Simulation summary

monoclinic Cs4AgAuBi2 in #12; r2SCAN; E_mix (ref. Cs2AuBi and Cs2AgBi, both Cmcm) 2.126 meV/atom